Computed values

ZrNbCSi [R3m]; DFT (PBEsol); mass per unit volume 6.300 g/cm3; average nearest-neighbor distance 2.342 Å; unit cell dimension a 3.210 Å; c-axis length 19.87 Å; mean distance between the zirconium site and the 3 closest atoms 2.267 Å
Al2Te3 [Cc]; DFT (PBEsol); mass per unit volume 4.641 g/cm3; average nearest-neighbor distance 2.597 Å; unit cell dimension a 12.60 Å; b 7.244 Å; c-axis length 7.949 Å; interaxial angle β in the conventional cell 120.5 ° [observed: Al2Te3 (hexagonal): density = 4.5 g/cm³ (298 K)]
trigonal ordered HgSe$_{0.5}$Te$_{0.5}$ [P3m1]; DFT (PBE); mass per unit volume 7.440 g/cm3; average nearest-neighbor distance 2.759 Å; unit cell dimension a 4.572 Å; c-axis length 7.493 Å; mean distance between the mercury site and the 4 closest atoms 2.805 Å
rhombohedral IrCo$_3$ [R$\bar{3}$m]; DFT (PBEsol); mass per unit volume 13.17 g/cm3; average nearest-neighbor distance 2.470 Å; unit cell dimension a 2.576 Å; c-axis length 24.29 Å; mean distance between the iridium site and the 12 closest atoms 2.584 Å
tetragonal WCo$_2$ [I4/mmm]; DFT (PBEsol); mass per unit volume 13.89 g/cm3; average nearest-neighbor distance 2.474 Å; unit cell dimension a 2.620 Å; c-axis length 10.51 Å; mean distance between the cobalt site and the 8 closest atoms 2.510 Å
cubic Na$_2$YAgBr$_6$ [Fm$\bar{3}$m]; r2SCAN meta-GGA; mass per unit volume 3.501 g/cm3; average nearest-neighbor distance 2.998 Å; unit cell dimension a 11.11 Å; mean distance between the sodium site and the 12 closest atoms 3.927 Å
monoclinic ordered Zr$_{1.5}$Ti$_{0.5}$O$_3$S [Pm]; r2SCAN meta-GGA; mass per unit volume 4.619 g/cm3; average nearest-neighbor distance 2.088 Å; unit cell dimension a 5.648 Å; b 3.491 Å; c-axis length 8.783 Å; interaxial angle β in the conventional cell 90.63 °
trigonal LaLuO$_3$ [P3m1]; DFT (PBE); mass per unit volume 8.168 g/cm3; unit cell dimension a 3.764 Å; c-axis length 5.996 Å; mean distance between the lutetium site and the 4 closest atoms 2.186 Å